First-principles data

Q: What does r²SCAN+U give for ZnAlCrO₄ (space group Imma) (for T = 600 K)?
A: The frequency below which heat is carried (50%) is 93 cm-1 and the frequency below which heat is carried (90%) is 272 cm-1.

Q: What does r2SCAN give for Zr₃Si (space group P4₂/n) (for T = 600 K)?
A: The frequency below which heat is carried (50%) is 59 cm-1 and the frequency below which heat is carried (90%) is 104 cm-1.

Q: What does r2SCAN give for ScGeNbO₆ (space group P4₂nm) (for T = 600 K)?
A: The frequency below which heat is carried (50%) is 94 cm-1 and the frequency below which heat is carried (90%) is 270 cm-1.

Task: estimate the r2SCAN result for SrAg(SeO3)2 (space group C2/c) (at 300 K).
Answer: frequency below which heat is carried (50%) 42 cm-1 and frequency below which heat is carried (90%) 125 cm-1

Q: What does r²SCAN+rVV10 give for Cu₂BeSnTe₄ (space group I4̄) (for T = 300 K)?
A: The frequency below which heat is carried (50%) is 35 cm-1 and the frequency below which heat is carried (90%) is 72 cm-1.

Task: estimate the r2SCAN result for α-Zr2O(PO4)2 (space group C2/m) (at 600 K).
Answer: frequency below which heat is carried (50%) 68 cm-1 and frequency below which heat is carried (90%) 223 cm-1

Task: estimate the r²SCAN+U result for Ca₂NiMnO₆ (space group P312) (for T = 600 K).
Answer: frequency below which heat is carried (50%) 116 cm-1 and frequency below which heat is carried (90%) 280 cm-1

Task: estimate the r²SCAN+rVV10 result for zirconium(IV) selenide (ZrSe₂) (space group R3̄m) (for T = 600 K).
Answer: frequency below which heat is carried (50%) 40 cm-1 and frequency below which heat is carried (90%) 120 cm-1

Task: estimate the r²SCAN+rVV10 result for ordered Mg₀.₇₅Zn₀.₂₅Te (space group P4̄3m) (for T = 300 K).
Answer: frequency below which heat is carried (50%) 34 cm-1 and frequency below which heat is carried (90%) 72 cm-1

Q: What does r2SCAN give for MgInGaS₄ (space group I4̄) (for T = 300 K)?
A: The frequency below which heat is carried (50%) is 42 cm-1 and the frequency below which heat is carried (90%) is 97 cm-1.

Q: What does r2SCAN give for CaBe₂As₂ (space group P3̄m1) (for T = 600 K)?
A: The frequency below which heat is carried (50%) is 116 cm-1 and the frequency below which heat is carried (90%) is 168 cm-1.

Q: What does r2SCAN give for ordered NiGe₀.₂₅Si₀.₇₅ (space group P2₁/m) (for T = 300 K)?
A: The frequency below which heat is carried (50%) is 73 cm-1 and the frequency below which heat is carried (90%) is 147 cm-1.